First-principles data

1. BiSbSe$_{3}$, ultrathin sheet, under an in-plane biaxial strain of +1.2%: GGA-PBEsol ionisation energy 5.60 eV
2. ScGa2Al2N5 (R3m): SCAN average volume per atom 11.6 Å³ per atom
3. Sn$_{3}$Bi$_{2}$ (Pn$\bar{3}$m): SevenNet-0 (machine-learned potential) average volume per atom 39.7 Å³ per atom
4. LiPd$_{2}$FeO$_{4}$ (C2/m), +3% isotropic strain within the (010) plane: GGA-PBE unit cell dimension a 12.40 Å, cell length b 2.768 Å, unit-cell parameter c 5.207 Å, calculated density 6.352 g/cc, nearest-neighbor distance averaged over all atoms 1.935 Å, shortest O–X distance (X in the first shell) 1.877 Å
5. YAlN$_{2}$ (P4/mmm): GGA-PBEsol average volume per atom 11.9 Å³ per atom
6. V$_{6}$BC$_{3}$ (Amm2), in the Nb$_{6}$BC$_{3}$ lattice: r²SCAN electronic density of states near the Fermi level (within about 0.2 eV) 0.530 states/eV per atom
7. Hf$_{3}$Ta$_{3}$BC$_{5}$ (Cm), +1.6% isotropic strain within the (001) plane: GGA-PBEsol unit cell dimension a 14.21 Å, cell length b 3.256 Å, unit-cell parameter c 6.384 Å, calculated density 13.30 g/cc, nearest-neighbor distance averaged over all atoms 2.257 Å, shortest C–X distance (X in the first shell) 2.237 Å
8. Y3Sc2AlN6 (P3m1), P3m1 order with 7% unlike pairs: GGA-PBE calculated E$_{g}$ 0.00 eV